Computed values

previously adsorbate-free (110) face of GaAs loaded with 0.7 HF per square nanometer, 1.35 nm^2 surface supercell
functional: HSE06//r²SCAN+rVV10
remark: r2SCAN+rVV10 missed its lab check on level shifts
shift of the vacuum level from the unmodified surface (against the potential deep in the slab): 0.22 eV

reaction Nb(N(CH3)2)5* + H* → Nb(N(CH3)2)4* + HN(CH3)2* on Si-terminated NbSi2(10-12)
functional: rev-vdW-DF2
remark: this method puts whole depositions too far uphill
reaction energy (each species adsorbed separately): -1.81 eV

the aqueous cleavage of the Si-Si bond of Si(OSiH3)3-SiH3 (a cluster model of silicon under its native oxide) by F⁻, 3 further explicit waters, etchant at 1 mol/L, associative path
functional: ωB97M-V/SMD//B3LYP-D4
remark: this method missed its lab check
electronic energy of the reactant complex relative to the separated reactants: -28.8 kJ/mol
electronic energy of the first transition state relative to the separated reactants (Si-F forms): -41.8 kJ/mol
electronic energy of the first intermediate relative to the separated reactants (adduct): -57.6 kJ/mol
electronic energy of the second transition state relative to the separated reactants (Si-Si breaks): 7.7 kJ/mol
electronic energy of the second intermediate relative to the separated reactants (with the bond broken and a new group on the center): -27.3 kJ/mol
electronic energy of the third transition state relative to the separated reactants (H transfer): 11.2 kJ/mol

F-transfer step from adsorbed Mo(C<sub>2</sub>H<sub>5</sub>)F to the Mo(110) surface, Mo(C<sub>2</sub>H<sub>5</sub>)F* → Mo(C<sub>2</sub>H<sub>5</sub>)* + F*
functional: rev-vdW-DF2
remark: this method puts whole depositions too far uphill
reaction energy (each species adsorbed separately): 0.51 eV

(101)-oriented α-cristobalite SiO<sub>2</sub> with a single-silanol surface concentration of 4.9 × 10¹⁴ cm⁻², C atom (in a molecule with no bond to the surface; bonded to 2 H, N and C; one of 2 alike) of intact adsorbed SiMe3(NEt2), adsorbed at an areal density of 0.61/nm²
functional: HSE06 ΔSCF on r²SCAN+rVV10 geometries
remark: not checked against measurements
core-level C 1s binding-energy shift (relative to C bonded to 2 H, N and C in gaseous SiMe3(NEt2)): -0.01 eV

the gas-phase dissociative ionization e⁻ + CdF → Cd + F⁺ + 2 e⁻
functional: r²SCAN-D4//ωB97X-D3(BJ)
remark: not checked against measurements
thermochemical threshold energy at 0 K: 20.25 eV

Y,Nb-codoped polar orthorhombic ZrO<sub>2</sub> (Pca2₁) with 6.25% Y and 6.25% Nb on the cation sites, fully relaxed, single Zr<sub>28</sub>Y<sub>2</sub>Nb<sub>2</sub>O<sub>64</sub> SQS
functional: r²SCAN+rVV10
effective coordination number of Y: 6.8
mean bond length of Y: 2.262 Å
effective coordination number of Zr: 6.7
mean bond length of Zr: 2.146 Å
effective coordination number of Nb: 6.4
mean bond length of Nb: 2.042 Å

m-zirconium oxide, ruthenium on the zirconium site (Ru<sub>Zr</sub>), net spin moment: 3 μB for charge +1, 2 μB for charge 0
functional: r²SCAN
remark: this method missed its lab check
transition level above valence band (+1/0): 1.49 eV
transition level below conduction band (+1/0): 2.66 eV